Computed values

We ran r²SCAN on the Al5Ni2La (121) surface (space group Immm, No. 71) (spin-restricted) and found that its γ_surf is 1.5 J m-2. When the CsCl-type PdHf (110) surface is calculated with LDA, the γ_surf is 1.7 J m-2. We ran r²SCAN on the Cu2MgCa2 (100) surface (space group C2/c, No. 15) and found that its γ_surf is 0.8 J m-2. When the (230) surface of ZnBeSi2N4 (space group Pc) is calculated with r2SCAN+rVV10 (remark: may be polar), the γ_surf is 2.8 J m-2. When the Rh2CuTe4 (100) surface (space group Fd-3m, No. 227) is calculated with r²SCAN, the γ_surf is 0.7 J m-2. When the GaCoGe (100) surface (space group P21/m, No. 11) (spin-restricted) is calculated with r²SCAN, the γ_surf is 0.8 J m-2. We ran r²SCAN on the ZnCd5O6 (11-1) surface (space group C2/m, No. 12) and found that its γ_surf is 1.1 J m-2. We ran r²SCAN on the ZnIr2Ta (114) surface (space group I4/mmm, No. 139) and found that its γ_surf is 2.6 J m-2.